Calculated properties

cubic Mn1 Ti1 V1 W1 (space group F-43m); DFT (r2SCAN); density of states within about 0.2 eV of the Fermi level 1.112 states/eV per atom; mean Fermi velocity 3.810 10⁵ m/s
hexagonal Ag7 Pd2 (space group P-62m), neutral silver vacancy (13-fold site), 27-atom cell, Ag-rich; DFT (r2SCAN); formation energy 1.2 eV
tetragonal Mg4 Sr1 (space group I4/m), (110) facet, 20.3 Å film; BLYP; density of states within about 0.2 eV of the Fermi level 0.656 states/eV per atom
tetragonal Au3 Ni1 (space group P4/mmm), lithium-on-gold substitution (next to 12 Au), 1 in 24; DFT (PBEsol); substitution energy -1.3 eV
orthorhombic In2 Ir1 O6 (space group Pnnm), neutral indium vacancy, 36-atom cell, from the pure elements; DFT (PBEsol); formation energy 5.7 eV
orthorhombic As4 Cd2 Ge1 (space group Pnma), tantalum-on-cadmium substitution, 1 in 8; DFT-LDA (remark: doubtful: it includes the strain energy of another functional's geometry); substitution energy 1.1 eV
TaSi2 (space group P3212), Fe substituting for Ta, 1 in 9; r²SCAN+rVV10; substitution energy 2.3 eV
Cs4RbCuSb2 (space group R-3m), (10-10) surface, 9.1 Å film; mBEEF (remark: doubtful: it includes the strain energy of another functional's geometry); surface energy 0.2 J/m²
hexagonal ordered Ta1.5Nb0.5CN (space group P-6m2), (11-20) facet, 4.5 Å film; hybrid DFT (HSE06); density of states within about 0.2 eV of the Fermi level 0.533 states/eV per atom
tetragonal Hg7 S1 Te6 (space group I-4m2), neutral mercury on the tellurium site (site 3 of 3), 28-atom cell, from the pure elements; r²SCAN+rVV10 (remark: doubtful: it includes the strain energy of another functional's geometry); formation energy 1.9 eV
triclinic Cl3 N3 Ti1 (space group P-1), iodine-on-chlorine substitution (site 2 of 3), 1 in 12; vdW-DF3-opt1; substitution energy 1.0 eV
tetragonal Ge1 Pd1 Pt1 (space group I-4m2); rMS-RPBEl; density of states within about 0.2 eV of the Fermi level 0.274 states/eV per atom; mean Fermi velocity 9.824 10⁵ m/s
Ba3AuGa (space group Fmmm), neutral Ba vacancy (4-fold site), 30-atom cell; vdW-DF3-opt2; density of states within about 0.4 eV of the Fermi level 0.859 states/eV per atom
cubic Hf1 Ni4 Pt1 (space group F-43m), cobalt-on-platinum substitution, 1 in 4; hybrid DFT (HSE06) (remark: doubtful: the cells may be in different spin or electronic states, so their differences needn't come from the stated change); density of states within about 0.4 eV of the Fermi level 0.349 states/eV per atom
NdOs4P12 skutterudite, iron-on-osmium substitution, 1 in 8; DFT (PBEsol); density of states within about 0.4 eV of the Fermi level 0.709 states/eV per atom; spin polarisation near the Fermi level 37.94 %; net spin moment of the cell 6.194 μB; largest spin moment on one atom 3.137 μB
tetragonal ordered Hf0.8Zr0.2C (space group I4/mmm), (110) facet, 9.2 Å film; DFT (r2SCAN); mean distance to the nearest neighbour 2.276 Å; distance between the film's outermost nuclei 7.001 Å; shortest distance between two atoms 2.226 Å
monoclinic Ge7 S3 Se2 Te2 (space group Cm), neutral selenium on the germanium site (site 5 of 7), 42-atom cell; DFT (r2SCAN); calculated widest gap near the Fermi level 0.330 eV; calculated gap between filled and empty levels 0.000 eV
cubic Hf1 Ir1 Rh1 Sc1 (space group F-43m), nickel-on-rhodium substitution, 1 in 8; DFT (r2SCAN); substitution energy 1.0 eV
Rb2TeAt6 (space group I4/m), (101) surface, 20.2 Å film; HSEsol; calculated smallest direct gap 1.740 eV
Mo1 S4 V1, neutral sulfur vacancy (next to 2 Mo and 1 V) in a sheet, 36-atom cell, from the pure elements; PET-OMat-S (machine-learned potential); formation energy 2.8 eV
orthorhombic Ru1 Si1 Ta1 (space group Pnma), neutral ruthenium on the tantalum site, 24-atom cell; DFT (PBEsol); density of states within about 0.4 eV of the Fermi level 0.564 states/eV per atom
tetragonal Ac1 Cl4 K1 (space group P4/mmm), neutral chlorine vacancy, 24-atom cell, from the pure elements; DFT (r2SCAN); formation energy 4.7 eV
orthorhombic magnesium tetraboride (MgB4) (space group Pnma), copper-on-magnesium substitution, 1 in 8; rVV10; calculated widest gap near the Fermi level 0.269 eV; calculated gap between filled and empty levels 0.000 eV
Y3PtAu2In3 (space group P-62m), (10-10) surface, 13.3 Å film; r²SCAN+SOC (remark: doubtful); density of states within about 0.2 eV of the Fermi level 0.628 states/eV per atom